{"formula": "O adsorbed at 21.7 per nm² on H-terminated Ge(111) (one H on each top Ge)", "case": "removal of one surface atom as GeO(g), surface area of 1.25 nm² per cell", "xc": "rev-vdW-DF2//r²SCAN+rVV10", "remark": "not checked against measurements; a rebuilt layer, which a real surface needn't reach; an upper bound", "E_removal (easiest site found, any ligands from the surface) [eV]": 3.33}